MgHg4Te5 in Cm by MS1 -> calculated gap between the highest occupied and lowest unoccupied levels 0.033 eV
beta-bismuth tetratitanate, vanadium incorporated on the titanium sublattice (site 2 of 2), 1-in-8 replacement by HSE06 -> calculated gap between the highest occupied and lowest unoccupied levels 2.691 eV, cell spin magnetic moment 1 Bohr magnetons, largest single-site spin moment (m$_{max}$) 0.760 Bohr magnetons
MoOCl$_4$ (molybdenum oxytetrachloride) in I4, No. 79, fluorine incorporated on the oxygen sublattice, 1-in-4 replacement by r²SCAN+D3(BJ) (remark: doubtful: the cell's symmetry or starting geometry may have kept it from a lower structure) -> calculated gap between the highest occupied and lowest unoccupied levels 0.000 eV
wolframite-type indium vanadate, ruthenium incorporated on the indium sublattice, 1-in-8 replacement by GW (G0W0@r²SCAN) -> calculated gap between the highest occupied and lowest unoccupied levels 1.154 eV